Simulation summary

According to HSE06 hybrid DFT, Ba₇CaW₈N₂₄ (P1, #1) has a ΔH_f of -0.58 eV per atom.